Computed values

* LaYPdZn (F$\bar{4}$3m): HSE (remark: without LO-TO splitting) top optical phonon 134 cm-1
* perovskite KZnF$_{3}$, +3% (001) biaxial strain, out-of-plane dimension fixed: GW (G0W0@r2SCAN) calculated band gap 7.6 eV
* BeZn$_{4}$Se$_{2}$Te$_{3}$ (Cm): SevenNet-l3i5 (machine-learned potential) bulk modulus 48 GPa
* B$_{2}$NP (P3m1), (10$\bar{1}$0) biaxial strain, ε = +3%: HSEsol calculated band gap 0.8 eV